compound	symmetry	system	functional	remark	result
In2 Pd3 Sb1	-	(110) slab, approximately 12 Å thick, indexed in the unit cell of the ordered structure	PBEsol	-	computed band gap 0.00 eV
La3Ag3Zn8	C2/m	neutral La vacancy (site 2 of 2), 28-atom cell	WC	-	density of states within about 0.4 eV of the Fermi level 0.572 states/eV per atom
(110)-oriented Nb1 Rh1 Ru1 Sc1 surface	No. 216	film thickness 8.9 Å	LDA	-	density of states within about 0.2 eV of the Fermi level 0.680 states/eV per atom
Ru1 Zr5	No. 123	Ti-on-Zr substitution (Ti_Zr) (site 3 of 3), 1/20 substitution	r²SCAN+SOC	-	density of states within about 0.4 eV of the Fermi level 1.081 states/eV per atom
Co2GaGe	Fm-3m	(110) surface, 6.1 Å film	HSE12s	doubtful: the cells may be in different spin or electronic states, so their differences needn't come from the stated change	work function 4.16 eV
La3Ag2Zn	-	(110) film, about 11 Å thick ({110} on the underlying cubic axes)	PBEsol+D3(BJ)-ATM	-	work function 2.88 eV
K2TlGaF6	R-3	O substituting for F, 1 in 18	WC	-	net spin moment of the cell 1 μB; largest spin moment on one atom 0.507 μB
B1 C2 F2 Li1 O4	No. 63	neutral vacancy on the O sublattice (V_O) (site 1 of 2), relative to the pure elements, supercell of 40 atoms	PBEsol	-	defect formation energy 4.99 eV
(100)-oriented Ag7 Al1 surface	No. 139	film thickness 6.1 Å	PBEsol	-	density of states within about 0.2 eV of the Fermi level 0.297 states/eV per atom
Pt6 Rh1 Ru1	No. 123	neutral Pt-on-Ru antisite (Pt_Ru), relative to the pure elements, supercell of 32 atoms	r2SCAN	-	defect formation energy -0.15 eV
(110)-oriented Pd1 Ta5 surface	No. 123	film thickness 7.0 Å	r2SCAN	-	work function 4.61 eV
Cl4 I2 K2 Te1	No. 139	-	WC	-	computed band gap 1.55 eV
Al1 Au4 Mg1 Zn2	No. 166	-	PBEsol	-	volume 15.9 Å³ per atom
Al3 Au1 Rh2 Zr3	No. 189	-	PBEsol	-	lowest optical phonon at the zone centre (negative if imaginary) 102.8 cm⁻¹
Ag1 P2 Sc1 Se6	No. 163	nanosheet, thickness of 4 layers	HSE06+D3	doubtful: the cell may not be fully relaxed	computed smallest direct gap 2.666 eV
Co5Ga3	Cmmm	Cd substituting for Ga (8-fold site), 1 in 12	r2SCAN	-	lattice constant a 5.722 Å; lattice constant b 8.138 Å; lattice constant c 4.047 Å; mean distance from the doped site to its 8 nearest neighbours 2.576 Å; change in volume per atom 1.749 %